First-principles data

| formula | space group | system | theory | result | expt. |
|---|---|---|---|---|---|
| (110)-oriented chalcopyrite MgN2Si surface | - | 9.8 Å film | GGA-PBE | ionization potential 5.30 eV | - |
| O2Zr | - | (100) thin film, about 7 Å thick, with Se for the outermost O | r²SCAN | ionization potential 5.74 eV | - |
| hafnon (HfO4Si) | - | (110)-oriented surface, 9.4 Å film | DFT-LDA | conduction band minimum below the vacuum level 4.02 eV | - |
| (100)-oriented AlF5Fe surface | Immm | 5.4 Å film | GGA-PBEsol | vacuum work function 4.48 eV | - |
| InLa | I4/mmm | - | PET-OMat-S (machine-learned potential) | average volume per atom 30.7 Å³/atom | - |
| Hf2Se5TeZr | P3m1 | substitutional Sb on the Te site (Sb(Te)), 1 in 4 | PBE+D3(BJ) | near-Fermi-level density of states (DOS, window half-width ≈ 0.4 eV) 0.214 states/eV per atom | - |
| CNZr2 | R-3m | - | GGA-PBEsol | lattice parameter a 3.266 angstrom; cell length c 31.93 angstrom; D_calc 7.043 g cm⁻³; mean nearest-neighbor separation 2.288 angstrom; minimum distance between any two atoms 2.280 angstrom | - |
| iridarsenite (As2Ir) | - | (010)-oriented surface, 12.2 Å film | r²SCAN | ionization potential 5.08 eV | - |
| MgNi2O4 | I41/a | - | GGA-PBEsol | heat of formation -1.40 eV/atom | - |
| (110)-oriented cubic InP surface | F-43m | 6.2 Å film | GGA-PBEsol | surface formation energy 0.74 J/m^2 | surface energy 0.86 J/m² (single crystal, (110) face, indentation bend fracture) |
| MoP | P3m1 | substitutional Se on the P site (Se(P)), 1 in 18 | AM05 | near-Fermi-level density of states (DOS, window half-width ≈ 0.4 eV) 0.410 states/eV per atom | - |
| hexagonal Na3Sb | P63/mmc | - | GGA-PBE | calculated largest gap near EF 0.460 eV; calculated gap between the highest occupied and lowest unoccupied levels 0.460 eV | band gap 1.1 eV (α) |